Au3Sn(10-11) [P63/mmc] | r2SCAN+rVV10 | WF: 4.83 eV
nevskite (bismuth monoselenide) [P-3m1], (0001) slab | r2SCAN+D4 | WF: 4.86 eV
tetragonal Ni12P5(132), nonmagnetic calculation | r2SCAN | WF: 4.87 eV
LaZnSbTe(0001) [P-3m1] | r2SCAN+rVV10 | WF: 5.97 eV
IrSb [P63/mmc], (10-10) surface | r2SCAN | WF: 4.82 eV
RuSi2(20-3) [C2/m] | r2SCAN | WF: 4.37 eV
KNiIn4(041) [Cmcm], nonmagnetic calculation | r2SCAN | WF: 3.49 eV
Ba4ZnO(111) [P4/nmm] | r2SCAN | WF: 2.41 eV